{"compound": "TiSiO4", "space_group": "P321", "method": "PBE0", "calculated band gap [eV]": 6.17}